Calculated properties

Compound, Space group, System, Method, Remark, Result, observed
monoclinic Cr3Se4, "C2/m, no. 12", "under uniaxial strain of +1.6% in the [010] direction, other dimensions fixed", DFT (PBE), -, "density of states within about 0.2 eV of the Fermi level 0.323 states/eV per atom; spin polarisation near the Fermi level 89.76 %; largest spin moment on one atom 3.398 μB; energy relative to the unstrained cell 1.655 meV/atom; uniaxial stress, positive in tension 1.784 GPa", "unstrained Cr3Se4 (C2/m): ordered moment = 3 μB (for Cr, 4.2 K, Cr II site)"
chalcopyrite AgInS2, I-42d, +2% biaxial strain in the (110) plane, DFT (PBEsol), doubtful: the gap is so narrow that the bands may be inverted, hole mass (harmonic mean over directions) 0.155 m_e, -
B12PbSn, P4/mmm, at 3 GPa, DFT (PBE), -, volume 10.5 Å³ per atom, -
ordered AlAs0.5P0.5, "P-4m2, no. 115", "ε_[001] = -3%, uniaxial", PET-OMAD-S (machine-learned potential), -, "energy relative to the unstrained cell 3.977 meV/atom; uniaxial stress, positive in tension -1.916 GPa", -
Pb2SnTiO6, "P4mm, no. 99", -, MACE-MPA-0 (machine-learned potential), -, elastic constant C44 17.84 GPa; Poisson's ratio (Hill average) 0.318; longitudinal speed of sound in a polycrystal 3.936 km/s; transverse speed of sound in a polycrystal 2.033 km/s; elastic Debye temperature 276.0 K, -
cadmium(II) sulfide, -, freestanding sheet, r2SCAN meta-GGA, -, calculated smallest direct gap 2.715 eV, -
Rb3PBr6, "Fm-3m, no. 225", -, SevenNet-0 (machine-learned potential), -, formation energy -1.20 eV per atom, -
ordered Cd0.75Zn0.25S, "Cm, no. 8", -, Stillinger-Weber (force field), -, volume 23.5 Å³ per atom, -
W3MoSe8, Pmm2, -3% uniaxial strain along [010], PET-OMat-S+D3(BJ) (machine-learned potential), -, "energy relative to the unstrained cell 3.904 meV/atom; uniaxial stress, positive in tension -2.267 GPa", -
NaLiVO2, "Cm, no. 8", "ε_[010] = +0.75%, uniaxial", MACE-MPA-0 (machine-learned potential), -, "energy relative to the unstrained cell 0.251 meV/atom; uniaxial stress, positive in tension 0.813 GPa", -
Ru2Rh, Cmcm, -1% biaxial strain in the (100) plane, DFT (PBEsol), -, volume 13.2 Å³ per atom, -
CuPt-ordered Ga0.5Al0.5As, -, biaxially strained by +1.2% in the (0001) plane, SevenNet-0 (machine-learned potential), -, volume 24.0 Å³ per atom, -